- InGeSiP (Cc): r2SCAN+rVV10 formation enthalpy -0.11 eV/atom
- Bi$_{8}$Te (Pnma), nonmagnetic calculation: r2SCAN+rVV10 formation enthalpy -0.03 eV/atom
- V$_{2}$TlNa$_{2}$Cs$_{3}$O$_{8}$ (Pm): r²SCAN formation enthalpy -2.26 eV/atom
- PdNiO$_{2}$ (Pmna): r2SCAN+U formation enthalpy -0.85 eV/atom
- LaHS (P-6m2): r²SCAN formation enthalpy -1.81 eV/atom
- Ni$_{17}$O$_{24}$ (P2/m): r2SCAN+U formation enthalpy -0.97 eV/atom
- LuGeSe$_{3}$ (P$\bar{3}$1m): r2SCAN+rVV10 formation enthalpy -1.17 eV/atom
- MoK$_{3}$O$_{4}$ (Pnma): r2SCAN+U formation enthalpy -1.97 eV/atom
- Ta$_{3}$B$_{8}$ (Fmmm): r²SCAN formation enthalpy -0.61 eV/atom
- Y5Mg2In15Sn2N24 (P3): r²SCAN formation enthalpy -0.49 eV/atom
- In$_{6}$Mg$_{5}$ (C2/m): r²SCAN formation enthalpy -0.11 eV/atom
- PbSb2O6-type CaSb$_{2}$O$_{6}$: r²SCAN formation enthalpy -2.07 eV/atom